Calculated properties

| formula | symmetry | case | theory | remark | result |
|---|---|---|---|---|---|
| YCu3P2 | P-1 | neutral P vacancy (5-fold site), 24-atom cell | PBEsol | - | density of states within about 0.4 eV of the Fermi level 0.250 states/eV per atom |
| hexagonal ordered Hf<sub>0.5</sub>Zr<sub>0.5</sub>As<sub>0.5</sub>P<sub>0.5</sub> | P-6m2, hexagonal | (11-20) surface, slab thickness = 7.4 Å | HSE06 | - | calculated band gap 0.00 eV |
| orthorhombic SrGe<sub>2</sub> | Pnma, orthorhombic | - | HSE06 | - | calculated widest gap near the Fermi level 0.811 eV; calculated gap between filled and empty levels 0.811 eV |
| tetragonal In<sub>3</sub>FeSc<sub>4</sub> | P4/mmm, tetragonal | - | r²SCAN+rVV10 | - | density of states within about 0.4 eV of the Fermi level 0.628 states/eV per atom; spin polarisation near the Fermi level -36.44 %; largest spin moment on one atom 2.379 μB |
| cubic ordered ScTe<sub>0.25</sub>Se<sub>0.75</sub> | Pm-3m, cubic | - | r²SCAN | - | volume 21.8 Å³/atom |
| tetragonal ordered Ba<sub>0.5</sub>Sr<sub>1.5</sub>Zn | P4mm, tetragonal | (110) surface, slab thickness = 5.5 Å | HSE06 | doubtful | density of states within about 0.2 eV of the Fermi level 0.822 states/eV per atom |
| tetragonal InK<sub>4</sub>Br<sub>5</sub> | I4/m, tetragonal | (001) surface, slab thickness = 9.8 Å | PBEsol+D3 | - | ionization energy 5.13 eV |
| orthorhombic MoW<sub>2</sub>Ta | Imm2, orthorhombic | (010) surface, slab thickness = 4.5 Å | r²SCAN | - | density of states within about 0.2 eV of the Fermi level 1.157 states/eV per atom |
| tetragonal In<sub>3</sub>Sc<sub>2</sub>Sr | P4/mmm, tetragonal | - | MACE-MPA-0 (machine-learned potential) | - | volume 25.9 Å³/atom |
| perovskite IrSrO<sub>3</sub> | Pnma, orthorhombic | - | LDA | doubtful: it includes the strain energy of another functional's geometry | energy of formation -2.07 eV/atom |
| ordered PdTeSe<sub>0.5</sub>S<sub>0.5</sub> | - | substitutional chlorine impurity at the selenium site (ClSe) in a sheet, substituted fraction x = 1/4 | r²SCAN | - | density of states within about 0.4 eV of the Fermi level 0.416 states/eV per atom |
| tetragonal Ga<sub>4</sub>InCd<sub>3</sub>Zn<sub>4</sub> | I4mm, tetragonal | - | PET-MAD-S 1.6 (machine-learned potential) | - | energy of formation 0.07 eV/atom |
| TiV3O6 | R3m | - | HSE06 | - | density of states within about 0.4 eV of the Fermi level 0.322 states/eV per atom |
| tetragonal NiRhSrSb<sub>2</sub> | P4/nmm, tetragonal | - | HSE06 | doubtful: it includes the strain energy of another functional's geometry | energy of formation -0.75 eV/atom |
| Sn3SbBi3 | P-1 | neutral Bi interstitial, 28-atom cell | PBEsol | - | largest shift of a host atom 2.237 Å |
| GeBi2Sb2Te7 | P-3m1 | neutral Sb vacancy, 36-atom cell, from the pure elements | r²SCAN+rVV10 | - | defect formation energy 1.60 eV |
| NiGa4Al | I4/mcm | In substituting for Ga, 1 in 16 | PBEsol | - | substitution energy 0.47 eV |
| rhombohedral Y2Fe17 | R-3m | neutral Fe vacancy (13-fold site), 38-atom cell | PBEsol | - | density of states within about 0.4 eV of the Fermi level 1.236 states/eV per atom; spin polarisation near the Fermi level 1.60 %; net spin moment of the cell 59.5 μB; largest spin moment on one atom 2.842 μB |
| triclinic Ag<sub>3</sub>RbTe<sub>2</sub> | P-1, triclinic | substitutional manganese impurity at the silver site (MnAg) (next to 7 Ag and 3 Te), substituted fraction x = 1/18 | TM | doubtful: the moment doesn't fit the electron count, so bands are partly filled on this k-mesh | net spin moment of the cell 4.25 μB; largest spin moment on one atom 3.891 μB |
| tetragonal TlCu<sub>4</sub>S<sub>3</sub> | P4/mmm, tetragonal | neutral interstitial copper (Cu<sub>i</sub>), cell size N<sub>atoms</sub> = 32 | HSE06 | - | density of states within about 0.4 eV of the Fermi level 0.314 states/eV per atom |
| rhombohedral Al<sub>3</sub>Pd<sub>4</sub>Hf | R-3m, rhombohedral | - | BEEF-vdW | - | density of states within about 0.4 eV of the Fermi level 0.466 states/eV per atom |
| Zr2PtPd | Pmn21 | - | PBEsol | - | volume 18.6 Å³/atom |
| orthorhombic GaCu<sub>2</sub>Y<sub>2</sub> | Cmmm, orthorhombic | - | SevenNet-l3i5 (machine-learned potential) | - | volume 20.1 Å³/atom |
| monoclinic NbLaBa<sub>2</sub>O<sub>6</sub> | C2/m, monoclinic | substitutional tellurium impurity at the niobium site (TeNb), substituted fraction x = 1/4 | r²SCAN | - | lattice constant a 10.56 Å; lattice constant b 6.110 Å; lattice constant c 6.187 Å; mean distance from the doped site to its 6 nearest neighbours 2.063 Å; change in volume per atom 0.846 % |
| hexagonal Ir<sub>5</sub>Cr | P-62m, hexagonal | - | SevenNet-l3i5 (machine-learned potential) | - | elastic constant C44 92.64 GPa; Poisson's ratio (Hill average) 0.358; longitudinal speed of sound in a polycrystal 4.839 km/s; transverse speed of sound in a polycrystal 2.275 km/s; elastic Debye temperature 315.3 K |
| orthorhombic Ir<sub>5</sub>Ta | Cmmm, orthorhombic | - | vdW-DF2 | - | calculated band gap 0.00 eV |
| rhombohedral ordered Rb<sub>0.5</sub>Na<sub>0.5</sub>HgBr<sub>3</sub> | R-3, rhombohedral | - | PET-OMat-S (machine-learned potential) | - | shear modulus (Hill average) 2.52 GPa; Young's modulus (Hill average) 6.99 GPa; elastic constant C11 18.20 GPa; elastic constant C12 12.74 GPa; elastic constant C13 4.62 GPa; elastic constant C33 14.40 GPa |
| rhombohedral GaCr<sub>2</sub>C | R-3m, rhombohedral | neutral gallium-on-chromium antisite (GaCr), relative to the pure elements, supercell of 28 atoms | MACE-MPA-0 (machine-learned potential) | - | defect formation energy 2.16 eV |
| Zr4Ag | I4/m | (110) surface, 15.1 Å film | LDA | - | work function 2.93 eV |
| tetragonal RbCl<sub>2</sub> | I4/mmm, tetragonal | (100) surface, slab thickness = 11.2 Å | r²SCAN | - | surface energy 0.30 J/m2 |
| scheelite-type ReNaO<sub>4</sub> | - | (001) surface, slab thickness = 11.5 Å | LDA | - | ionization energy 8.34 eV |
| rhombohedral Li<sub>2</sub>KAs | R-3m, rhombohedral | substitutional selenium impurity at the arsenic site (SeAs), substituted fraction x = 1/16 | r²SCAN | doubtful | substitution energy -0.53 eV |